Formula	Space group	Method	Result
Sc3GeN	Cmcm	r2SCAN	electrons per atom (filled shells, N 2p) 4.2; band centre from the Fermi level (filled shells, N 2p) -4.15 eV
Ba2NiRhIn4	Amm2	r2SCAN	electrons per atom (filled shells, Ba 5p) 5.9; band centre from the Fermi level (filled shells, Ba 5p) -13.77 eV; electrons per atom (filled shells, Ni 3d) 9.0; band centre from the Fermi level (filled shells, Ni 3d) -1.41 eV; electrons per atom (filled shells, Rh 4d) 8.6; band centre from the Fermi level (filled shells, Rh 4d) -1.92 eV
BaPd2GaSn	P4/nmm	r2SCAN	electrons per atom (filled shells, Ga 4p) 2.2; band centre from the Fermi level (filled shells, Ga 4p) -2.40 eV; electrons per atom (filled shells, Sn 5s) 1.5; band centre from the Fermi level (filled shells, Sn 5s) -7.20 eV; electrons per atom (filled shells, Sn 5p) 2.8; band centre from the Fermi level (filled shells, Sn 5p) -2.77 eV
BaSrMgSn	F-43m	r2SCAN	electrons per atom (filled shells, Ba 5p) 6.0; band centre from the Fermi level (filled shells, Ba 5p) -14.24 eV; electrons per atom (filled shells, Sn 5s) 1.8; band centre from the Fermi level (filled shells, Sn 5s) -6.99 eV; electrons per atom (filled shells, Sn 5p) 4.1; band centre from the Fermi level (filled shells, Sn 5p) -1.58 eV
Fr2TlInBr6	Fm-3m	r²SCAN+rVV10	electrons per atom (filled shells, Tl 6s) 1.9; band centre from the valence band top (filled shells, Tl 6s) -3.64 eV; electrons per atom (filled shells, Tl 6p) 1.0; electrons per atom (filled shells, In 5s) 0.9; band centre from the valence band top (filled shells, In 5s) -6.40 eV; electrons per atom (filled shells, In 5p) 1.5
Sr2OsN4	P21/m	r2SCAN	electrons per atom (filled shells, Os 5d) 4.9; band centre from the valence band top (filled shells, Os 5d) -4.86 eV; electrons per atom (filled shells, N 2p) 4.2; band centre from the valence band top (filled shells, N 2p) -2.01 eV
monoclinic double perovskite Sr2YbNbO6	-	r2SCAN	electrons per atom (filled shells, Yb 5d) 1.3; band centre from the valence band top (filled shells, Yb 5d) -2.93 eV; electrons per atom (filled shells, Yb 4f) 13; band centre from the valence band top (filled shells, Yb 4f) -1.24 eV; electrons per atom (filled shells, Nb 4d) 2.5; band centre from the valence band top (filled shells, Nb 4d) -3.89 eV
CoTa2S6	C2/m	r²SCAN+rVV10	electrons per atom (filled shells, Co 3d) 7.7; band centre from the valence band top (filled shells, Co 3d) -1.87 eV; electrons per atom (filled shells, Ta 5d) 3.6; electrons per atom (filled shells, S 3p) 4.4; band centre from the valence band top (filled shells, S 3p) -3.26 eV
Tl3Ga9O2S13	P-6	r2SCAN	electrons per atom (filled shells, Ga 4p) 1.3; band centre from the valence band top (filled shells, Ga 4p) -4.27 eV; electrons per atom (filled shells, O 2p) 4.9; band centre from the valence band top (filled shells, O 2p) -4.17 eV; electrons per atom (filled shells, S 3p) 4.6; band centre from the valence band top (filled shells, S 3p) -2.14 eV
Li2La2O2TeSe	P4mm	r2SCAN	electrons per atom (filled shells, La 5d) 1.3; band centre from the valence band top (filled shells, La 5d) -3.10 eV; electrons per atom (filled shells, La 4f) 0.2; band centre from the valence band top (filled shells, La 4f) -2.31 eV; electrons per atom (filled shells, O 2p) 4.7; band centre from the valence band top (filled shells, O 2p) -2.94 eV
Pt6AgSb	Fm-3m	r2SCAN	electrons per atom (filled shells, Sb 5p) 2.9; band centre from the Fermi level (filled shells, Sb 5p) -6.10 eV
Hf2RhGe2	C2/m	r2SCAN	electrons per atom (filled shells, Ge 4p) 3.0; band centre from the Fermi level (filled shells, Ge 4p) -3.93 eV
GeVO(PO4)	P-1	r²SCAN+U	electrons per atom (filled shells, Ge 4s) 1.6; band centre from the valence band top (filled shells, Ge 4s) -5.14 eV; electrons per atom (filled shells, Ge 4p) 1.2; band centre from the valence band top (filled shells, Ge 4p) -4.16 eV; electrons per atom (filled shells, V 3d) 3.1; band centre from the valence band top (filled shells, V 3d) -2.36 eV
CuSH	P21	r²SCAN+rVV10	electrons per atom (filled shells, Cu 3d) 9.8; band centre from the valence band top (filled shells, Cu 3d) -2.18 eV; electrons per atom (filled shells, H 1s) 0.6; band centre from the valence band top (filled shells, H 1s) -6.54 eV; electrons per atom (filled shells, S 3p) 4.8; band centre from the valence band top (filled shells, S 3p) -4.65 eV
ordered In0.2Al0.8Sb	Imm2	r²SCAN+rVV10	electrons per atom (filled shells, Sb 5p) 3.6; band centre from the valence band top (filled shells, Sb 5p) -2.64 eV
C2H7CmO8S	P-1	r²SCAN+rVV10	electrons per atom (filled shells, C 2p) 2.4; band centre from the valence band top (filled shells, C 2p) -4.72 eV; electrons per atom (filled shells, O 2p) 4.8; band centre from the valence band top (filled shells, O 2p) -3.45 eV; electrons per atom (filled shells, S 3p) 1.2; band centre from the valence band top (filled shells, S 3p) -6.37 eV